DFT results

Ni segregated at the Σ9 (221)[1-10] symmetric tilt grain boundary in fcc Rh (area per solute atom of 0.87 nm²) was studied in RPBE (remark: the same calculation in r2SCAN missed its lab check), where its ΔE_seg for the most stable segregation site, bulk Rh substitutional reference (negative = attractive) equals -0.10 eV.